compound, space group, case, functional, remark, result, measured
W3Mo5N8, Cm, "neutral N vacancy (site 3 of 6), 32-atom cell, from the pure elements", r²SCAN+SOC, doubtful: it includes the strain energy of another functional's geometry, formation enthalpy 2.16 eV, -
Ga3Al2InSb6, Cm, -, r²SCAN, -, formation energy 0.06 eV per atom, -
Hg2GeO4, Fddd, "neutral mercury antisite on the germanium site, supercell size: 28 atoms", PBE+D3(BJ), -, total spin magnetic moment of the cell 2 Bohr magnetons; largest on-site spin moment 0.195 Bohr magnetons, -
PtIr2Au3, P4mm, -, LDA, -, formation energy 0.08 eV per atom, -
HfSnO4, Cmmm, -, PBE, -, lattice constant a 6.839 angstrom; lattice parameter b 6.893 angstrom; cell length c 3.223 angstrom; calculated density 7.895 g/cm^3; mean nearest-neighbour distance 2.091 angstrom; shortest nearest-neighbor distance 2.087 angstrom, -
wurtzite SiGe, P63mc, "arsenic-on-germanium substitution, substitution level 1/18", LDA, doubtful: it includes the strain energy of another functional's geometry, substitution energy E_sub 0.56 eV, -
Cs2FI, P4/mbm, "(100) surface, 13.1 Å film", PBEsol, -, E_vac − E_VBM 3.48 eV, -
Ge2STe, Pmn21, -, LDA, -, theoretical energy gap 0.42 eV, -
SrCa3Hg2Sn2, P-4m2, -, BLYP, -, mean atomic volume 31.0 Å^3/atom, -
CaAs2O6, P-31m, "silicon-on-arsenic substitution, substitution level 1/6", r²SCAN, -, lattice constant a 4.826 angstrom; cell length c 5.093 angstrom; ⟨d⟩ from the doped site to its 6 NNs 1.784 angstrom; relative change in volume per atom -1.187 %, -
InGaPSb, R3m, "zinc-on-gallium substitution, substitution level 1/7", PBE, -, average DOS within approximately ±0.4 eV of the Fermi level 0.155 states/eV per atom, -
CdF2, -, "(111) film, about 10 Å thick", HSE06@PBE, -, theoretical smallest valence-to-conduction band gap at the same k-point 5.399 eV, -
nisbite (NiSb2), -, "neutral antimony interstitial, 24-atom host supercell, Ni-rich regime", SCAN, doubtful: it includes the strain energy of another functional's geometry, formation enthalpy 2.60 eV, -
TaWTe4, P-6m2, -, rev-vdW-DF2, -, formation energy -0.16 eV per atom, -
K3RbNi2O4, Amm2, -, r²SCAN, doubtful, CBM effective mass 8.38 m_0, -
ZnTe, -, "arsenic-on-tellurium substitution, substitution level 1/16", LDA, doubtful: it includes the strain energy of another functional's geometry, substitution energy E_sub 1.05 eV, -
GaP, -, -, HSE06@PBE, -, theoretical smallest valence-to-conduction band gap at the same k-point 2.437 eV, "smallest direct gap 2.8 eV (zincblende, Γ15v to Γ1c)"
rhombohedral MoS2, -, "free-standing 2D crystal, 4 ML", non-SCC DFTB+LJ (tight binding), -, orientationally averaged effective hole mass (harmonic average) 0.585 m_0, -
rhombohedral GaLaO3, R-3c, -, LAK, -, CBM effective mass 0.50 m_0, -
TaWGe2Si2, -, "(100)-oriented film, thickness: approx. 8 Å, indexing: ordered cell, substitution: Zr for outermost Ge", RPBE, doubtful, average DOS within approximately ±0.2 eV of the Fermi level 0.605 states/eV per atom, -
half-Heusler ZrCoSb, -, "silicon-on-antimony substitution, substitution level 1/8", MACE-MPA-0 (machine-learned potential), -, substitution energy E_sub 0.46 eV, -
Ga2SeS, C2/m, "sheet, 1 layer", r²SCAN+rVV10, -, electron affinity χ 3.54 eV, -
SrCo2P2, I4/mmm, -, PBEsol, -, average DOS within approximately ±0.4 eV of the Fermi level 0.702 states/eV per atom; spin polarization near EF 15.27 %; largest on-site spin moment 0.329 Bohr magnetons, -
Cu4TiS4, I-42m, "(001) slab, thickness t = 20.9 Å", PBEsol, -, electron affinity χ 4.70 eV, -